With r2SCAN+rVV10, we obtain for cesium lanthanum sulfide (CsLaS$_2$) in No. 166 an E$_f$ of -2.19 eV/atom. With r2SCAN meta-GGA, we obtain for rock-salt LuSe in Fm-3m an E$_f$ of -1.76 eV/atom. With r2SCAN meta-GGA, we obtain for cesium iridium rhenium oxide (Cs$_2$IrReO$_8$) in No. 121 (ISPIN = 1) an E$_f$ of -1.41 eV/atom. With GGA-PBE, we obtain for La2Rh3Cd in P-3m1 an E$_f$ of -0.52 eV/atom. With r2SCAN+rVV10, we obtain for sodium lithium nitride (NaLi$_3$N) in No. 164 an E$_f$ of -0.26 eV/atom. Calculations on Cd3SCl4 in P3m1 with r2SCAN+D4 yield an E$_f$ of -1.24 eV/atom. With GGA-PBE, we obtain for YBi3Te4 in Pm-3m an E$_f$ of -0.33 eV/atom. With r2SCAN+rVV10, we obtain for SnS$_2$ (tin disulfide) in No. 58 an E$_f$ of -0.37 eV/atom. As measured, SnS2 (berndtite, P-3m1) has a formation enthalpy of -40 kcal/mol, or -0.578 eV/atom.